DFT results

Crystal & Space group & Case & Theory & Remark & Result \\
\hline
Al$_{3}$Sc & Pm$\bar{3}$m, #221 & interstitial scandium & RPBE + transition-state theory with r2SCAN vibrations & the same calculation in r2SCAN missed its lab check on diffusion in compounds; its lowest form is Sc on Al's site plus Al interstitial & log₁₀ of the defect's own diffusivity (cm²/s, not multiplied by defect concentration) at 300 °C -9.0 \\
AlN(10$\bar{1}$0) with coadsorbed NH$_{2}$ and H, one on each first-layer Al and N atom, respectively & - & F atom (in F5W; bonded to W) of the adsorbed product of the step N-H* + WF6 → N-WF5* + HF, coverage 1.08 per nm² & r2SCAN ΔSCF on r2SCAN+rVV10 geometries & not checked against measurements; the product may have lower forms & F 1s BE shift (reference: F attached to W in WF$_{6}$ vapor) -6.07 eV; initial-state contribution to the F 1s core-level shift relative to F bonded to W in gas-phase WF$_{6}$ -4.89 eV; core-hole screening part of the F 1s CLS relative to F bonded to W in an isolated WF$_{6}$ molecule -1.18 eV \\
amorphous Ga-Zn-O with Ga:Zn = 1:2 & - & Zn atom (bonded to 4 O at 1.94 to 2.02 Å) (the 2nd highest in coupling of 3 such), defect-free, quenched sample 2 & LAK on r2SCAN geometries & such values missed their lab check; a learned potential made the glass & C_Q(⁶⁷Zn) -5.9 MHz \\
gaseous Al(NMe2)2⁺ & - & singlet, cation of: bis(dimethylamido)aluminium & ωB97X-D3(BJ) & - & distance from the aluminum centre to a ligand nitrogen atom 1.717 Å; N–Al–N angle 180 deg \\